Simulation summary

* Ba2Ir3O8 (C2/m), (110) surface, 16.7 Å film: GGA-PBEsol surface energy per unit area 0.80 J m-2
* Ag2Cu7 (C2/m), (100) surface, 20.8 Å film: GGA-PBEsol surface energy per unit area 1.51 J m-2
* Ga$_{2}$AlNP$_{2}$ (No. 119), (100) surface, film thickness 3.6 Å: r2SCAN meta-GGA surface energy per unit area 0.68 J m-2
* Pd4Cu (I4/mmm), (110) surface, 7.7 Å film: BEEF-vdW (remark: doubtful: it includes the strain energy of another functional's geometry) surface energy per unit area 1.45 J m-2
* CrIr (P4/mmm), (110) surface, 9.3 Å film: r2SCAN meta-GGA (remark: doubtful: it includes the strain energy of another functional's geometry) surface energy per unit area 2.70 J m-2
* CsAsH (No. 12), (010) surface, film thickness 8.5 Å: DFT-LDA (remark: doubtful: it includes the strain energy of another functional's geometry) surface energy per unit area 0.49 J m-2
* Sr$_{3}$Mg$_{2}$Au$_{3}$Sn (No. 38), (010) surface, film thickness 20.2 Å: HSE12s (remark: doubtful: it includes the strain energy of another functional's geometry) surface energy per unit area 0.78 J m-2
* BaPdSn (No. 198), (001) surface, film thickness 10.6 Å: GGA-PBEsol surface energy per unit area 0.78 J m-2
* ZrNbMn$_{4}$ (No. 164), (10$\bar{1}$0) surface, film thickness 4.2 Å: r2SCAN+rVV10 (remark: doubtful: it includes the strain energy of another functional's geometry) surface energy per unit area 2.24 J m-2
* MgAgSn (No. 139), (110) surface, film thickness 4.5 Å: r2SCAN meta-GGA surface energy per unit area 0.63 J m-2
* AuAl (P63/mcm), (0001) surface, 4.8 Å film: r2SCAN meta-GGA surface energy per unit area 0.99 J m-2
* MgSnCoF$_{6}$ (No. 149), (11$\bar{2}$0) surface, film thickness 10.6 Å: WC (remark: doubtful: it includes the strain energy of another functional's geometry) surface energy per unit area 0.64 J m-2
* La$_{2}$Sc$_{4}$Ge$_{3}$O$_{2}$ (No. 139), (101) surface, film thickness 8.4 Å: HSE12s (remark: doubtful: it includes the strain energy of another functional's geometry) surface energy per unit area 1.22 J m-2
* Co2AgAl3 (P4/mmm), (110) surface, 4.0 Å film: SevenNet-l3i5 (machine-learned potential) surface energy per unit area 1.48 J m-2
* Pu$_{2}$Ni$_{2}$Sn (No. 127), (100) surface, film thickness 7.0 Å: DFT-LDA (remark: not the ground state; doubtful: it includes the strain energy of another functional's geometry) surface energy per unit area 1.63 J m-2
* Sr$_{2}$Ag$_{2}$In (No. 15), (010) surface, film thickness 9.1 Å: HSE06 hybrid DFT (remark: doubtful: it includes the strain energy of another functional's geometry) surface energy per unit area 0.68 J m-2
* Sr$_{3}$CaZn$_{2}$ (No. 99), (110) surface, film thickness 8.1 Å: HSE06 hybrid DFT (remark: doubtful: it includes the strain energy of another functional's geometry) surface energy per unit area 0.46 J m-2
* MgZn$_{2}$Te$_{3}$ (No. 20), (110) surface, film thickness 17.7 Å: GGA-PBEsol surface energy per unit area 0.43 J m-2
* PtAg (No. 129), (110) surface, film thickness 5.9 Å: mBEEF (remark: doubtful: it includes the strain energy of another functional's geometry) surface energy per unit area 1.35 J m-2
* V$_{5}$Al (No. 65), (100) surface, film thickness 4.3 Å: HSE12s (remark: doubtful: it includes the strain energy of another functional's geometry) surface energy per unit area 2.57 J m-2
* LaCu3P2 (C2/m), (100) surface, 19.8 Å film: HSE06 hybrid DFT (remark: doubtful: it includes the strain energy of another functional's geometry) surface energy per unit area 1.52 J m-2
* RuIn$_{3}$ (No. 136), (100) surface, film thickness 10.5 Å: PET-OMat-S (machine-learned potential) surface energy per unit area 1.30 J m-2
* Ba4Sr4Ca5 (I4/m), (100) surface, 7.4 Å film: AM05 (remark: doubtful: it includes the strain energy of another functional's geometry) surface energy per unit area 0.57 J m-2
* ZrCoCu$_{2}$ (No. 139), (100) surface, film thickness 3.6 Å: DFT-LDA (remark: doubtful: it includes the strain energy of another functional's geometry) surface energy per unit area 2.49 J m-2
* Nb$_{2}$RuSi$_{2}$ (No. 127), (100) surface, film thickness 12.1 Å: PET-MAD-S 1.6 (machine-learned potential) surface energy per unit area 2.71 J m-2
* MgIn2 (Cm), (010) surface, 8.4 Å film: WC (remark: doubtful: it includes the strain energy of another functional's geometry) surface energy per unit area 0.63 J m-2
* Co$_{2}$Ga$_{2}$Ge (No. 164), (10$\bar{1}$0) surface, film thickness 13.7 Å: WC (remark: doubtful: it includes the strain energy of another functional's geometry) surface energy per unit area 1.95 J m-2
* TiTaMo2 (P4mm), (110) surface, 11.1 Å film: mBEEF (remark: doubtful: it includes the strain energy of another functional's geometry) surface energy per unit area 2.49 J m-2
* ZnSiO$_{3}$ (No. 62), (001) surface, film thickness 9.6 Å: r2SCAN+rVV10 surface energy per unit area 1.63 J m-2
* Ta$_{5}$Rh (No. 123), (110) surface, film thickness 4.6 Å: r2SCAN meta-GGA surface energy per unit area 2.64 J m-2
* Ba$_{2}$SiO$_{4}$ (No. 11), (010) surface, film thickness 5.7 Å: HSE12s (remark: doubtful: it includes the strain energy of another functional's geometry) surface energy per unit area 0.53 J m-2
* YAsS (No. 62), (010) surface, film thickness 7.5 Å: GGA-PBEsol surface energy per unit area 1.02 J m-2